Q: What does rev-vdW-DF2 give for Me-amd adsorbed on Sc/Si-terminated ScSi(010) (axes c < a < b) (Me-amd: N,N'-dimethylacetamidinate) (remark: the program warned about an electronic state)?
A: The net Bader charge on the adsorbate is -0.76 e, the work function change on adsorption (one adsorbate per 1.16 nm²) is -0.41 eV and the highest harmonic wavenumber of the adsorbate is 3075 cm-1.

Q: What does r²SCAN give for an In atom (neighbours O at 2.03, 2.08, 2.10, 2.27 and 2.34 Å; nearest metal Zn at 2.93 Å; 2.61 Å from the defect) at interstitial H (charge +1; as a hydroxyl; nearest metals In at 2.6 Å, In at 2.6 Å, In at 3.0 Å, Ga at 3.0 Å and Zn at 3.3 Å) in a-InGaZnO4 at a low density of 4.75 g/cm³ (remark: not checked against measurements; a learned potential made the glass; without the cell's charged background, about 0.2 eV higher per unit of positive charge; with the core hole its sign may differ)?
A: The initial-state In 1s binding-energy shift (relative to its element's mean in the defect-free film) is 0.11 eV and the initial-state In 1s binding-energy shift (relative to the same atom without the defect) is 0.43 eV.

Task: estimate the DD-PBE0 on HSE06 geometries result for As_Zr in monoclinic zirconium(IV) oxide (spin-1/2 center with charge -2 and roughly C1 symmetry) (remark: this charge is never the stable one).
Answer: net spin on all the As atoms 0.60 electrons, net spin on all the O atoms 0.32 electrons and net spin on all the Zr atoms 0.08 electrons

Task: estimate the PBEsol result for interstitial P diffusion in alpha-aluminum(III) oxide (R-3c, #167) (path: the lowest for long-range travel, charge -1) (remark: a rival form or path lies close; not checked against measurements).
Answer: migration volume (positive if pressure raises the barrier) 6.1 Å³, slope of the migration barrier with tensile biaxial strain in the (001) plane 49 meV/%, slope of the migration barrier with tensile strain under uniaxial stress along [100] (minimum over orientations) -24 meV/% and slope of the migration barrier with tensile strain under uniaxial stress along [100] (maximum over orientations) 42 meV/%

Q: What does rev-vdW-DF2 on r2SCAN+rVV10 geometries give for a single Li adatom on suspended single-layer 1H-MoS2 containing one S vacancy in its upper face, at 2% biaxial tension (remark: not checked against measurements; assumes that the spin changes freely)?
A: The barrier to pass through the sheet from where it lands (from above) is 4.36 eV and the barrier to pass through the sheet from where it lands (from below) is 4.31 eV.

Task: estimate the DD-PBE0 on HSE06 geometries result for Co_Hf in baddeleyite-type hafnium(IV) oxide (charge 0, spin 5/2, about C1 symmetry, nucleus: O with 1 Co at 2.11 Å and 3 Hf at 2.14 to 2.26 Å, 2.11 Å from the atom with the most spin) (remark: a lower, rearranged state exists).
Answer: isotropic ¹⁷O hyperfine coupling a -8.60 MHz, axial ¹⁷O hyperfine coupling b (A∥ = a + 2b) -3.31 MHz, quadrupole coupling eQVzz/h of ¹⁷O -1.57 MHz and net spin on the atom (in its Voronoi cell) 0.112 electrons

Q: What does ωB97M-V//PBE0-D3(BJ) give for the gas-phase reaction [InH2(SMe)]2 → 2 InH2(SMe) (remark: not checked against measurements)?
A: The dissociation enthalpy at 298 K is 159.3 kJ/mol, the Gibbs energy of reaction at 298 K and 1 bar is 102 kJ/mol, the Gibbs energy of reaction at 500 K and 1 bar is 63 kJ/mol and the Gibbs energy of reaction at 700 K and 1 bar is 25 kJ/mol.

Q: What does ωB97X-D3(BJ) give for gaseous Rh(CO)2⁺ (singlet, cation of: dicarbonylrhodium) (remark: a ground state's spin is unsure)?
A: The Rh-C distance (center to ligand) is 1.856 Å and the C-Rh-C angle is 86 degrees.

Q: What does HSE06 give for Au on Ge's site in diamond-cubic Ge (Fd-3m) (with the pure elements as reservoirs) (remark: an unsure finite-size correction; not checked against measurements)?
A: The formation energy with Fermi level in mid gap is 1.51 eV, the most stable charge with Fermi level in mid gap is -1 e, the formation energy with Fermi level at valence band top (charge +1) is 1.48 eV, the formation energy with Fermi level at valence band top (charge 0) is 1.56 eV and the formation energy with Fermi level at valence band top (charge -1) is 1.89 eV.

Task: estimate the harmonic transition-state theory on rev-vdW-DF2 result for the formation of NH2* and H* from NH3* on the Ir(111) slab with EtCp preadsorbed at a surface density of 1.2 nm⁻² (supercell area of 1.61 nm²) (remark: this method missed its lab check on clean surfaces' barriers).
Answer: log10 of the forward rate constant in s⁻¹ (200 °C) 1.9, log10 of the forward rate constant in s⁻¹ (300 °C) 3.8, log10 of the forward rate constant in s⁻¹ (400 °C) 5.1 and log10 of the backward rate constant in s⁻¹ (300 °C, per site at unit coverages) 7.0

Q: What does r2SCAN+rVV10 give for a C atom (in a molecule with no bond to the surface; bonded to 3 H and C; C-C 1.53 Å; one of 2 alike) of intact adsorbed Zr(NEtMe)4 on amorphous SiO2 with 4.1 OH groups/nm² (surface coverage 0.69 nm⁻²) (remark: one small patch, and a learned potential made the glass; the surface is metastable, as it has a lower form; at best metastable, as a reacted form is lower)?
A: The bond length C-H is 1.09 Å and the height above the adsorbate-free surface's top heavy atom is 5.4 Å.

Q: What does RPBE//rev-vdW-DF2 give for an adlayer of SiCl on Mo(321) (1.11 nm² cell) (remark: at best metastable in rev-vdW-DF2)?
A: The mean formation energy per adsorbate (0.9 per nm², against SiH4(g), HCl(g) and H2(g)) is -2.33 eV, the mean formation energy per adsorbate (2.7 per nm², against SiH4(g), HCl(g) and H2(g)) is -2.27 eV, the mean formation energy per adsorbate (3.6 per nm², against SiH4(g), HCl(g) and H2(g)) is -2.12 eV, the mean formation energy per adsorbate (5.4 per nm², against SiH4(g), HCl(g) and H2(g)) is -2.02 eV and the mean formation energy per adsorbate (10.8 per nm², against SiH4(g), HCl(g) and H2(g)) is -1.22 eV.

Q: What does r²SCAN give for O on Si's site in diamond cubic Si (Fd-3m) (charge -1, 1 unpaired electron, O relaxed off the site, like an interstitial beside a vacancy)?
A: The displacement of O from the lattice site is 1.11 Å.

Task: estimate the ωB97M-V//r2SCAN+rVV10 result for the reaction ZnBr* + F* + SiBr4(g) → ZnBr2* + SiFBr3(g) at a top Zn atom (originally bonded to 4 F and 1 O) on fluorinated wurtzite ZnO(10-10) with 11.9 F/nm² (1.34 nm² supercell) (remark: not checked against measurements; a state may be metastable; the surface is metastable, as it has a lower form).
Answer: reaction energy of the ligand's uptake -1.08 eV

Task: estimate the HSE06 on r2SCAN+rVV10 geometries result for an unsupported (111) nanosheet comprising 2 cationic layers of orthorhombic Pca21-Hf0.5Zr0.5O2 (adsorbate-free, polar along c, Hf and Zr ordered in alternate layers) (remark: not checked against measurements; the k-mesh can miss a band edge).
Answer: electron affinity (from the bulk band edge, polarization's positive face) 1.87 eV and electron affinity (from the bulk band edge, polarization's negative face) 2.68 eV

Task: estimate the RPBE//r2SCAN+rVV10 result for a full inhibitor layer of butyltrihydroxysilane (bound by Si(nBu)(OH)3 → SiC4H11O3* + ½ H2) on Cu(111) (clean surface) (1.48 nm² supercell, coverage of 5.4 molecules/nm²) (remark: r2SCAN+rVV10 missed its lab check on layers' densities and losses).
Answer: mean reaction energy per molecule 1.05 eV and reaction energy of putting back the most weakly held molecule 2.17 eV

Q: What does scalar-relativistic CCSD(T) give for the B–Pd pair (neutral atoms, isolated) (lowest-energy state found, with respect to the isolated atoms) (remark: not checked against measurements)?
A: The interaction energy (1 Å apart) is 28.18 eV, the interaction energy (1.1 Å apart) is 14.69 eV, the interaction energy (1.2 Å apart) is 6.732 eV, the interaction energy (1.3 Å apart) is 1.978 eV, the interaction energy (1.4 Å apart) is -0.857 eV and the interaction energy (1.5 Å apart) is -2.500 eV.

Task: estimate the r2SCAN+rVV10 result for HfI4 on beta-Si3N4 (0001) having 6.0 NH2/nm² plus 6.0 NH/nm² (not dissociated, surface concentration 0.67E14 cm-2).
Answer: shortest bond from adsorbate Hf to surface N 2.20 Å, shortest hydrogen bond (N-H···I, from the surface's H to the acceptor) 2.81 Å and largest change in Hf-I bond length on adsorption 0.148 Å

Task: estimate the HSE06 result for AlN (wurtzite), Mg content 8.33% and Ta content 4.17% of cation sites (stress-free, Al42Mg4Ta2N48 SQS supercell, one configuration, monodomain) (remark: not checked against measurements).
Answer: elastic constant C11 370 GPa, elastic constant C12 137 GPa, elastic constant C13 114 GPa, elastic constant C33 323 GPa and elastic constant C44 114 GPa

Q: What does rev-vdW-DF2 give for the reaction CH3CH* → CH3* + CH* on Mo/N-terminated β-Mo2N(001) (remark: this method missed its lab check)?
A: The activation barrier from the adsorbed reactant is 0.63 eV.

Task: estimate the HSE06 on r2SCAN geometries result for an O atom (bonded to 3 In and 1 Zn; 3.67 Å from the defect) at interstitial H (charge +1; as a hydroxyl; nearest metals In at 2.4 Å, Zn at 2.5 Å, In at 2.6 Å, Zn at 2.9 Å and In at 3.2 Å) in non-crystalline In-Zn oxide of metal composition In:Zn = 5:1 (remark: such values missed their lab check; a learned potential made the glass).
Answer: quadrupole coupling C_Q of ¹⁷O 2.83 MHz

Q: What does HSE06 (relaxed in HSE06) give for interstitial oxygen in amorphous indium zinc oxide (In:Zn = 1:3) (at a site where it rests at charge 0 as a peroxide ion, with O bonded to Zn at 2.12 Å, In at 2.16 Å, and O bonded to Zn at 1.99 Å, Zn at 2.04 Å, Zn at 2.13 Å) (remark: a learned potential made the glass; not checked against measurements, and a related check on crystals missed; one site in one model)?
A: The effective correlation energy U is -0.48 eV.

Q: What does ωB97M-V//PBE0-D3(BJ) give for gaseous Co(MeCp)(chd) (chd: 1,3-cyclohexadiene)?
A: The ground-state spin multiplicity is 1.

Task: estimate the LAK on r2SCAN geometries result for a Ga atom (bonded to 4 O; 3.15 Å from the defect) at an O vacancy (charge 0; the missing O was bonded to 1 In, 1 Ga and 1 Zn; nearest metals Ga at 1.5 Å, In at 1.7 Å, Zn at 2.0 Å, Ga at 3.1 Å and Zn at 3.5 Å) in amorphous In-Ga-Zn oxide (In:Ga:Zn = 2:1:1) (remark: such values missed their lab check; a learned potential made the glass).
Answer: quadrupole coupling C_Q of ⁷¹Ga -16.2 MHz

Task: estimate the ωB97X-D3(BJ) result for gaseous LaOBr (name: bromooxolanthanum).
Answer: La-O distance 1.909 Å, La-Br distance 2.783 Å and Br-La-O angle 115 degrees

Task: estimate the r2SCAN+rVV10 result for a tetragonal BaTiO3(001) film (space group P4mm) between two short-circuited SrO-terminated SrRuO3(001) electrodes (17 cation planes with TiO2 outermost, ε_biaxial = -2%, SrRuO3 (Pm-3m perovskite) strained to the film's in-plane cell, sharp-interface monodomain model, planes indexed across the film from the tail to the head of P) (remark: not checked against measurements).
Answer: mean cation Bader charge in cation plane 13 2.29 e, mean cation Bader charge in cation plane 14 1.56 e, mean cation Bader charge in cation plane 15 2.29 e, mean cation Bader charge in cation plane 16 1.56 e and mean cation Bader charge in cation plane 17 2.28 e

Q: What does ωB97M-V//ωB97X-D3(BJ) give for the gas-phase dissociative electron attachment e⁻ + MoCp(CO)2(NO) → Mo(CO)2(NO)⁻ + Cp (remark: not checked against measurements)?
A: The thermochemical threshold energy at 0 K is 3.54 eV.

Q: What does r2SCAN+rVV10 give for the 180° domain wall on (11-20) in wurtzite AgI (the armchair inversion boundary) (remark: not checked against measurements; small changes of the gap are unreliable)?
A: The computed band gap (of a single domain, on the supercell's k-mesh) is 1.79 eV, the computed band gap (with the walls, on the supercell's k-mesh) is 1.75 eV, the valence band edge relative to a single domain's is -0.04 eV and the conduction band edge relative to a single domain's is -0.08 eV.

Q: What does HSE06 on r2SCAN+rVV10 geometries give for lutetium-doped ZrO2 in the polar Pca2_1 phase, Lu on 6.25% of cation sites with compensating V_O on 1.56% of O sites ((111) epitaxial film, +2% biaxial strain, alloy modeled by one Zr30Lu2O63 SQS) (remark: not checked against measurements)?
A: The computed band gap (counting any defect levels) is 4.93 eV.

Q: What does HSE06 give for an O vacancy near the interface of amorphous Al2O3 on bixbyite In2O3(001) (0.1 Å into the amorphous Al2O3 from interface 1, at a site bonded to 2 Al + 2 In) (remark: one site in one model)?
A: The net spin moment (charge state +1) is 1 μB, the shortest distance across the vacancy, Al-In (charge state +1) is 3.40 Å and the largest Hirshfeld spin of one atom, on In (charge state +1) is 0.29 μB.

Q: What does r2SCAN + T-matrix and Boltzmann transport give for V on C's site in 3C-SiC (F-43m) (charge +3, V relaxed off the site, like an interstitial beside a vacancy, no free-carrier scattering, 1e20 defects/cm³, 300 K, relaxation-time approximation) (remark: this method missed its lab check on dopants that give free carriers; the defect's scattering is probably a little low; may not be converged in the phonon mesh)?
A: The phonon frequency (below which 50% of the heat is carried) is 1.9 THz and the phonon mean free path (below which 50% of the heat is carried) is 4100 nm.

Task: estimate the RPBE result for Ru on Al's site in Al (Fm-3m) (remark: the same calculation in PBEsol missed its lab check).
Answer: isotropic principal value of the elastic dipole (positive if it expands the crystal) -4.9 eV